| Crystal | System | Functional | Remark | Result |
|---|---|---|---|---|
| clean GaAs(110) surface | N atom (bonded to 2 C and Zr; one of 2 alike) of intact adsorbed ZrCp(NMe2)3, θ = 0.74 nm⁻² | r²SCAN ΔSCF on r²SCAN+rVV10 geometries | not checked against measurements | N 1s core-level binding-energy shift relative to N bonded to 2 C and Zr in gaseous ZrCp(NMe2)3, averaged over 3 such atoms 0.06 eV; initial-state part of the N 1s shift (relative to N bonded to 2 C and Zr in gaseous ZrCp(NMe2)3, a mean over 3 such atoms) 1.28 eV; final-state (screening) part of the N 1s shift (relative to N bonded to 2 C and Zr in gaseous ZrCp(NMe2)3, a mean over 3 such atoms) -1.22 eV |
| hydroxylated h-La2O3(0001) with 10.0 OH nm⁻² | N atom (bonded to 2 C, and to La of the surface) of intact adsorbed pyridine, θ = 0.83 nm⁻² | r²SCAN ΔSCF on r²SCAN+rVV10 geometries | not checked against measurements; one of several forms of this termination; the surface is metastable, as it has a lower form; a little less sure, as it converged slowly | N 1s CLS relative to N bonded to 2 C in gas-phase pyridine -0.86 eV; final-state (screening) part of the N 1s shift (relative to N bonded to 2 C in gaseous pyridine) -1.31 eV |
| clean W(110) surface | N atom (bonded to 2 C and Sn; one of 2 alike) of intact adsorbed Sn(NMe2)4, θ = 0.88 nm⁻² | r²SCAN ΔSCF on r²SCAN+rVV10 geometries | not checked against measurements; at best metastable, as a reacted form is lower | work-function-corrected N 1s binding energy shift (adsorbate-free surface Φ added) from N bonded to 2 C and Sn in tetrakis(dimethylamido)tin(IV) vapour -0.91 eV; N 1s core-level shift excluding final-state screening (vs. N coordinated to 2 C and one Sn in Sn(NMe2)4 gas, adsorbate-free substrate work function added) 0.83 eV; final-state (screening) part of the N 1s shift (relative to N bonded to 2 C and Sn in gaseous Sn(NMe2)4, after adding the adsorbate-free surface's work function) -1.74 eV |
| pseudomorphic Al0.25Ga0.75N on GaN(0001) | N atom (bonded to 3 Ga at 1.87 to 1.98 Å and 1 Al at 1.94 Å; 3.3 Å from the defect's centre; 4.2 Å into the Al0.25Ga0.75N from the interface at the N face (000-1) of GaN) at an N vacancy (charge +3; 4.1 Å into the Al0.25Ga0.75N from the interface at the N face (000-1) of GaN) in a stack | r²SCAN ΔSCF on HSE06 geometries | atoms' shifts narrowly missed their lab check; one small model of the interface; the alloy is an ordered stand-in; includes this model's interface dipole | shift in the nitrogen 1s core-electron binding energy from its mean inside the pristine GaN 1.24 eV |
| bare C54-TiSi2(001) | N atom (bonded to 2 C and Ta; N-C 1.43 to 1.45 Å, N-Ta 2.04 Å; one of 4 alike) of intact adsorbed Ta(NMe2)5, coverage 0.64 per nm² | r²SCAN ΔSCF on r²SCAN+rVV10 geometries | not checked against measurements; the thin slab distorts; the surface is metastable, as it has a lower form; at best metastable, as a reacted form is lower; the hole is probably overscreened in this small cell | core-level N 1s binding-energy shift (relative to N bonded to 2 C and Ta in gaseous Ta(NMe2)5, a mean over 4 such atoms, after adding the adsorbate-free surface's work function) -0.47 eV; final-state (screening) part of the N 1s shift (relative to N bonded to 2 C and Ta in gaseous Ta(NMe2)5, a mean over 4 such atoms, after adding the adsorbate-free surface's work function) -1.45 eV |
| Si3N4/Al0.25Ga0.75N (polar faces) | N atom (bonded to 2 Si at 1.66 to 1.71 Å with an angle of 151°; 2.8 Å from the defect's centre; 1.4 Å into the amorphous Si3N4 from the interface at the N face (000-1) of Al0.25Ga0.75N) at an N dangling bond (backed by two Ga and one Al) (charge -1; 0.7 Å into the Al0.25Ga0.75N from the interface at the N face (000-1) of Al0.25Ga0.75N) in a stack | r²SCAN ΔSCF on HSE06 geometries | atoms' shifts narrowly missed their lab check; one small model of the interface; the defect has rebonded away from its first site; includes this model's interface dipole | shift in the nitrogen 1s core-electron binding energy from its mean inside the pristine Al0.25Ga0.75N -1.72 eV |
| Si3N4(0001) (β phase, OH: 6.0 nm⁻², NH: 6.0 nm⁻²) | N atom (in C10H31N5Ta, which has no bond to the surface; bonded to H, 2 C and Ta; donating an H bond to O) of reacted Ta(NMe2)5 (turned into C10H31N5Ta (with H from the slab, with no bond to the surface)), θ = 0.67 nm⁻² | r²SCAN ΔSCF on r²SCAN+rVV10 geometries | not checked against measurements; the surface is metastable, as it has a lower form; other products may be lower | N 1s binding energy shift with respect to N bonded to 2 C and Ta in gaseous pentakis(dimethylamido)tantalum, average of 5 such atoms 2.27 eV; initial-state part of the N 1s shift relative to N bonded to 2 C and Ta in gaseous Ta(NMe2)5, a mean over 5 such atoms 2.54 eV; core-hole screening contribution to the nitrogen 1s shift relative to N bonded to 2 C and Ta in gaseous Ta(NMe2)5, mean of 5 such atoms -0.27 eV |
| hydroxylated anatase TiO2(001), with 4.7 terminal OH per nm² | N atom (bonded to 3 Si, and to Ti of the surface) of intact adsorbed trisilylamine, coverage 0.78 per nm² | r²SCAN ΔSCF on r²SCAN+rVV10 geometries | not checked against measurements; the real surface's full reconstruction is left out | ΔEB(N 1s) relative to N bound to 3 Si in SiH3(NSi2H6)(g) -0.76 eV; initial-state term of ΔEB(N 1s) relative to N attached to 3 Si in SiH3(NSi2H6) gas 0.91 eV; final-state contribution to the N 1s core-level shift relative to N bonded to 3 Si in gas-phase SiH3(NSi2H6) -1.67 eV |
| clean Ru(0001) surface | N atom (bonded to 3 C and Al) of intact adsorbed AlH3(NMe3), θ = 0.99 nm⁻² | PBEsol ΔSCF on r²SCAN+rVV10 geometries | not checked against measurements; the hole is probably overscreened in this small cell | core-level N 1s binding-energy shift (relative to N bonded to 3 C and Al in gaseous AlH3(NMe3), after adding the adsorbate-free surface's work function) 0.69 eV |
| clean Ir(111) surface | N atom (in C8H24N4Ta; bonded to 2 C and Ta; one of 2 alike) of the adsorbed product of the step Ta(NMe2)5 → Ta(NMe2)4* + NMe2*, θ = 0.98 nm⁻² | RPBE ΔSCF on r²SCAN+rVV10 geometries | not checked against measurements; the product may have lower forms; a charge-transfer final state, so the main line may lie higher | core-level N 1s binding-energy shift (relative to N bonded to 2 C and Ta in gaseous Ta(NMe2)5, a mean over 5 such atoms, after adding the adsorbate-free surface's work function) 0.45 eV |
| Al2SiO5 on GaN(0001) | N atom (bonded to 1 Si at 1.89 Å and 3 Ga at 1.97 to 1.98 Å; bonded to the added Si; 1.6 Å into the GaN from the interface at the Ga face (0001) of GaN) at a Ga dangling bond (backed by three N) with Si in place of the Ga (charge 0; 0.7 Å into the GaN from the interface at the Ga face (0001) of GaN) in a stack | PBEsol ΔSCF on HSE06 geometries | atoms' shifts narrowly missed their lab check; one small model of the interface | shift in the nitrogen 1s core-electron binding energy from its mean inside the pristine GaN 0.12 eV; initial-state component of the N 1s binding-energy shift, referenced to the average peak position inside the pristine GaN 0.13 eV; N 1s CLS, final-state term (zero at the mean line inside defect-free GaN) -0.01 eV |
| SiO2/Al0.25Ga0.75N (polar faces) | N atom (bonded to 1 Si at 1.74 Å, 1 Al at 2.00 Å and 2 Ga at 2.02 to 2.05 Å; bonded to the added Si; 1.3 Å into the Al0.25Ga0.75N from the interface at the metal face (0001) of Al0.25Ga0.75N) at a Ga dangling bond (backed by three N) with Si in place of the Ga (charge +2; 1.6 Å into the Al0.25Ga0.75N from the interface at the metal face (0001) of Al0.25Ga0.75N) in a stack | r²SCAN ΔSCF on HSE06 geometries | atoms' shifts narrowly missed their lab check; one small model of the interface | ΔEB(N 1s) relative to the same atom in the defect-free system 1.62 eV |
| SiO2/Si3N4 stack | N atom (bonded to 1 H at 1.03 Å and 3 Si at 1.81 to 2.06 Å; 4.8 Å from the defect's centre; 3.2 Å into the amorphous Si3N4 from the other interface) at an N vacancy (charge +1; 5.8 Å into the amorphous Si3N4 from the interface) in a stack | HSE06 ΔSCF | atoms' shifts narrowly missed their lab check; one small model of the interface; atoms move off their sites; a lower structure may be missing | ΔEB(N 1s) relative to the same atom in the defect-free system 2.16 eV |
| Si3N4/Si(001) | N atom (bonded to 3 Si at 1.71 to 1.83 Å; 3.1 Å from the defect's centre; 0.4 Å into the Si from the interface) at an N vacancy with added 2 F (charge +1; 0.2 Å into the Si from the interface) in a stack | r²SCAN ΔSCF on HSE06 geometries | atoms' shifts narrowly missed their lab check; one small model of the interface; includes this model's interface dipole | N 1s binding energy shift relative to the average inside the defect-free amorphous Si3N4 0.23 eV |
| bare β-Ga2O3(010) | N atom (in C4H12N2Si; bonded to 2 C and Si, and to Ga of the surface) of reacted SiH(NMe2)3 (split into C4H12N2Si (on Ga and O), H (on Ga) and C2H6N (on Ga)), coverage 0.73 per nm² | r²SCAN ΔSCF on r²SCAN+rVV10 geometries | not checked against measurements; the surface is metastable, as it has a lower form; other products may be lower | ΔEB(N 1s) relative to gas-phase 3DMAS (N bound to 2 C and Si) 1.85 eV; initial-state component of the N 1s chemical shift with respect to N with one Si and 2 C neighbours in tris(dimethylamino)silane vapour 3.24 eV; screening part of the nitrogen 1s chemical shift, ref. N bound to 2 C and Si in gaseous 3DMAS -1.39 eV |
| hydroxylated monoclinic HfO2(-111) slab carrying 2.3 terminal OH groups, 2.3 bridging OH groups and 2.3 H2O molecules per square nanometer of surface | N atom (in C6H18N3Zr; bonded to 2 C and Zr; one of 2 alike) of the adsorbed product of the step O-H* + Zr(NMe2)4 → O-Zr(NMe2)3* + HNMe2, θ = 0.76 nm⁻² | r²SCAN ΔSCF on r²SCAN+rVV10 geometries | not checked against measurements; the product may have lower forms | ΔBE(N 1s) relative to N bound to 2 C and Zr in Zr(NMe2)4(g) -0.34 eV; N 1s initial-state CLS (vs. N bonded to 2 C and Zr in gas-phase TDMAZr) 0.57 eV; ΔEFS, final-state part of the N 1s CLS referenced to N bound to 2 C and Zr in gaseous Zr(N(CH3)2)4 -0.91 eV |
| monoclinic ZrO2(-111) hydroxylated to 4.5 bridged OH groups/nm² | N atom (in C16H41HfN4; bonded to H, 2 C and Hf; donating an H bond to O) of reacted Hf(NEt2)4 (turned into C16H41HfN4 (with H from the slab, on O)), θ = 0.56 nm⁻² | HSE06 ΔSCF on r²SCAN+rVV10 geometries | not checked against measurements; other products may be lower | N 1s CLS referenced to N bonded to 2 C and Hf in free Hf(NEt2)4 molecule 1.48 eV |
| Si3N4 on the polar faces of GaN | N atom (bonded to 3 Ga at 1.86 to 1.91 Å; 2.9 Å from the defect's centre; 1.0 Å into the GaN from the interface at the N face (000-1) of GaN) at an N vacancy (charge -1; 3.3 Å into the GaN from the interface at the N face (000-1) of GaN) in a stack | r²SCAN ΔSCF on HSE06 geometries | atoms' shifts narrowly missed their lab check; one small model of the interface | shift in the nitrogen 1s core-electron binding energy from its mean inside the pristine GaN -1.34 eV |
| clean Cu(111) surface | N atom (bonded to 2 C and Hf, and to Cu of the surface; one of 2 alike) of intact adsorbed Hf(NEtMe)4, θ = 0.67 nm⁻² | r²SCAN ΔSCF on r²SCAN+rVV10 geometries | not checked against measurements | core-level N 1s binding-energy shift (relative to N bonded to 2 C and Hf in gaseous Hf(NEtMe)4, after adding the adsorbate-free surface's work function) 0.20 eV; initial-state part of the N 1s shift (relative to N bonded to 2 C and Hf in gaseous Hf(NEtMe)4, after adding the adsorbate-free surface's work function) 2.33 eV; final-state (screening) part of the N 1s shift (relative to N bonded to 2 C and Hf in gaseous Hf(NEtMe)4, after adding the adsorbate-free surface's work function) -2.13 eV |
| Si(100)-2×1 surface saturated with H–Si–Si–OH dimers, all oriented the same way within a row | N atom (in a molecule with no bond to the surface; bonded to 2 C and Hf; one of 3 alike) of intact adsorbed HfCp(NMe2)3, θ = 0.85 nm⁻² | HSE06 ΔSCF on r²SCAN+rVV10 geometries | not checked against measurements; the surface is metastable, as it has a lower form | N 1s core-level shift (CLS) vs. N bonded to 2 C and Hf in gas-phase CpHf(NMe2)3, averaged over 3 such atoms 0.10 eV |
| a-SiO2 (4.1 OH/nm²) | N atom (in C16H41HfN4; bonded to 2 C and Hf; N-C 1.45 to 1.46 Å, N-Hf 2.08 Å; one of 2 alike) of reacted Hf(NEt2)4 (turned into C16H41HfN4 (with H from the slab, on O)), θ = 0.34 nm⁻² | HSE06 ΔSCF on r²SCAN+rVV10 geometries | not checked against measurements; one small patch, and a learned potential made the glass; the surface is metastable, as it has a lower form; other products may be lower | N 1s CLS referenced to N bonded to 2 C and Hf in free Hf(NEt2)4 molecule -0.18 eV |
| bare Al(111) | N atom (in N2, which has no bond to the surface; bonded to N; one of 2 alike) of reacted N2O (split into N2 (with no bond to the surface) and O (on Al)), coverage 0.91 per nm² | RPBE ΔSCF on r²SCAN+rVV10 geometries | not checked against measurements; other products may be lower; a charge-transfer final state, so the main line may lie higher | N 1s XPS BE shift (ref. N bonded to N in N2O gas, adsorbate-free surface WF added) -3.95 eV |
| clean Cu2O(111) surface | N atom (in H8NSi3; bonded to 3 Si) of reacted trisilylamine (split into H8NSi3 (on Cu and O) and H (on Cu)), θ = 0.81 nm⁻² | PBEsol ΔSCF on r²SCAN+rVV10 geometries | not checked against measurements; another termination may be more stable; the surface is metastable, as it has a lower form; other products may be lower | ΔEB(N 1s) relative to N bound to 3 Si in SiH3(NSi2H6)(g) -0.68 eV |
| a-Al2O3 with F coverage of 7.2 nm⁻² | N atom (bonded to 2 C and Si, and to Al of the surface; N-C 1.50 Å, N-Si 1.82 Å, N-surface Al 2.10 Å) of intact adsorbed SiMe2(NMe2)2, θ = 0.90 nm⁻² | PBEsol ΔSCF on r²SCAN+rVV10 geometries | not checked against measurements; one small patch, and a learned potential made the glass; the surface is metastable, as it has a lower form | N 1s BE shift referenced to N attached to 2 C and one Si in BDMADMS vapor 2.85 eV |